Within r²SCAN+rVV10, C14H17N3S [P-1] is found to have a mean electron effective mass of 4.80 m_e.
MnAl2WO8 [Cmmm] was studied in r²SCAN+U, where its mean electron effective mass equals 0.94 m_e.